RPBE on r2SCAN+rVV10 geometries gives a shorted capacitor of wurtzite AlN (0001) between CoAl(110) electrodes (8 cation planes thick, CsCl-type CoAl strained to fit the film, abrupt single-domain model, polarized from bottom to top, with one N vacancy in the outermost layer at the top interface, one per 42 Å², neutral cell) (remark: not checked against measurements; an energy is sensitive to spin; includes a slide or shear of the stack) an E_f(vacancy) (vs. N2 at 0 K, uncorrected) of 2.44 eV.

PBEsol on r2SCAN+rVV10 geometries gives a wurtzite-phase Al0.67Sc0.33N (0001) layer between two grounded Ta-terminated TaN (111) contacts (8 cation planes thick, ordered alloy with zigzag chains of the rarer cation, rock-salt TaN strained to fit the film, abrupt single-domain model, polarized from bottom to top, with one N vacancy in the outermost layer at the top interface, one per 55 Å², neutral cell) (remark: not checked against measurements; the electrode is strained by up to 5.4%; an electrode reconstructed) an E_f(vacancy) (vs. N2 at 0 K, uncorrected) of 3.19 eV.